| Compound | Symmetry | System | Method | Remark | Magnetic moment per atom [Bohr magnetons per atom] | experiment |
|---|---|---|---|---|---|---|
| (0001)-oriented SnMn3 surface | P63/mmc | 4.2 Å film | DFT-PBEsol | - | 2.01 | - |
| PdNi | R-3m | - | PW91 | - | 0.52 | - |
| dicobalt phosphide | P-62m | - | DFT (LDA) | - | 0.32 | - |
| vanadium(IV) oxide(R) | - | (001) facet, 4.3 Å film | DFT-PBE | - | 0.11 | - |
| VLi6Br8 | Fm-3m | - | DFT-PBE | - | 0.20 | - |
| In2CoMn | P4/mmm | - | DFT-PBE | - | 1.00 | - |
| (100)-oriented FeCrAs surface | P4/nmm | 3.6 Å film | DFT-PBEsol | - | 0.95 | - |
| Ni | Fm-3m | - | DFT-PBE | - | 0.65 | saturation moment per atom = 0.604 μB (fcc, 0 K) |
| (110)-oriented Heusler Rh2MnGe surface | - | 8.5 Å film | PW91 | - | 1.09 | - |
| (110)-oriented full-Heusler Ni2MnGe surface | - | 4.1 Å film | DFT (LDA) | - | 1.19 | - |
| (111)-oriented L12 Fe3Ge surface | - | 10.5 Å film | DFT-r2SCAN | - | 1.94 | - |
| NiCo5Pt2 | Immm | - | DFT-PBEsol | doubtful | 1.23 | - |